Computed values

PBE run on Cs₂AgCrCl₆ [P3̄m1, #164], under uniaxial strain of -1% in the [112̄0] direction finished: highest spin moment of any atom = 2.865 μB, strain-induced change in total energy = 0.250 meV/atom, uniaxial normal stress (compression negative) = -0.181 GPa
PBE run on Mo₂F₅ [C2/c, #15] (remark: not the ground state; doubtful) finished: volume = 17 Å³/atom